With HSE, we obtain for SnPb4Se4Te(010) surface (Cm, #8) (8.7 Å thin film) an ionisation energy of 4.79 eV.
Calculations on Ag2CaSiSe4(100) surface (I222, #23) (10.6 Å thin film) with r2SCAN+D3(BJ) yield an ionisation energy of 5.39 eV.
Calculations on Ga2InAsSb2(010) surface (Cm, #8) (4.3 Å thin film) with r²SCAN yield an ionisation energy of 5.13 eV.
With r2SCAN+rVV10, we obtain for NaO2Cl(110) surface (C2/c, #15) (12.9 Å thin film) an ionisation energy of 5.08 eV.
With mTASK, we obtain for the (001) surface of Li2O (P42/mnm) (9.2 Å film) an ionisation energy of 4.63 eV.
In the lab, CdTe (F-43m) shows an ionisation energy of 5.72 eV. Calculations on the (010) surface of CdTe (Pbca) (4.6 Å film) with HSE yield an ionisation energy of 6.15 eV.
With HISS, we obtain for a 2D sheet of SnGeSTe (Pm, #6) (layer count 1) (remark: doubtful) an ionisation energy of 5.03 eV.
With LDA, we obtain for Cd4NaAs3(11-20) surface (R-3m, #166) (4.4 Å thin film) an ionisation energy of 4.62 eV.
Calculations on the Sb_Se defect in a sheet of Ga4TeSeS2 (1-in-4 replacement) with AM05 (remark: doubtful) yield an ionisation energy of 5.12 eV.
Calculations on SnPb3Se4(100) surface (I4/mmm, #139) (12.1 Å thin film) with r²SCAN yield an ionisation energy of 4.31 eV.
With GGA-PBEsol, we obtain for InBi3S6(010) surface (P21/m, #11) (6.0 Å thin film) an ionisation energy of 5.67 eV.
With GGA-PBEsol, we obtain for SnGe2Si2(110) surface (C2/m, #12) (8.0 Å layer with hydrogen surface passivation) an ionisation energy of 4.80 eV.
Calculations on BiNiLa(110) surface (F-43m, #216) (11.7 Å thin film) with HSEsol yield an ionisation energy of 3.57 eV.
Calculations on a 2D sheet of Sn3TeSe8 with vdW-DF2 yield an ionisation energy of 6.22 eV.
Calculations on ZnLiNaO2(100) surface (C2/m, #12) (15.8 Å thin film) with HISS yield an ionisation energy of 5.57 eV.
Calculations on a sheet of AsSeCl (P63mc) (2 layers) with r2SCAN+D3(BJ) (remark: doubtful) yield an ionisation energy of 7.02 eV.
With PBEsol+SOC, we obtain for NiMg2O3(11-20) surface (P-3m1, #164) (4.5 Å thin film) an ionisation energy of 3.90 eV.
With HSE, we obtain for the V_S^0 defect (site 3 of 6) in a sheet of Hf2S3Se (calculated in a cell of 36 atoms) an ionisation energy of 4.68 eV.
Calculations on the (11-20) surface of GaAl3P3As (P3m1) (7.8 Å film) with HSE yield an ionisation energy of 6.18 eV.
With TASK, we obtain for the (010) surface of PbHfO3 (P21/m) (8.6 Å film) an ionisation energy of 5.29 eV.
Calculations on IrTiO4(110) surface (I41md, #109) (9.3 Å thin film) with r2SCAN+rVV10 yield an ionisation energy of 6.76 eV.
Calculations on ZnCd2SeTe2(010) surface (Cmc21, #36) (7.6 Å thin film) with HSE yield an ionisation energy of 5.92 eV.
Calculations on TiSiC2(100) surface (P-4m2, #115) (7.9 Å thin film) with r²SCAN yield an ionisation energy of 4.48 eV.
With HSE12, we obtain for the (001) surface of IrBiTe (P213) (6.5 Å film) an ionisation energy of 5.10 eV.
Calculations on a (10-10) thin film of AgLaCs2I6 (with a thickness of about 7 Å) with HSE yield an ionisation energy of 5.68 eV.
Calculations on the (11-20) surface of InSn2Te3 (P-3m1) (8.8 Å film) with r²SCAN yield an ionisation energy of 4.53 eV.
Calculations on the (001) surface of Li9BiSb2 (Immm) (13.9 Å film) with LAK yield an ionisation energy of 3.69 eV.
Calculations on a 2D sheet of BiSbSe3 (Pmn21, #31) (2-layer slab) with r2SCAN+D3(BJ) yield an ionisation energy of 5.36 eV.
Calculations on SnYCsCl6(11-20) surface (P312, #149) (3.6 Å thin film) with r²SCAN yield an ionisation energy of 6.62 eV.
Calculations on the Sb_P defect in a sheet of AgP2VS6 (1-in-4 replacement) with r2SCAN+D3(BJ)-ATM (remark: not the ground state; doubtful) yield an ionisation energy of 6.18 eV.
Calculations on Zn3MgS4(010) surface (Cm, #8) (7.7 Å thin film) with HSE yield an ionisation energy of 6.96 eV.
Calculations on Zn3HgSe4(11-20) surface (P3m1, #156) (10.1 Å thin film) with optB88-vdW yield an ionisation energy of 5.75 eV.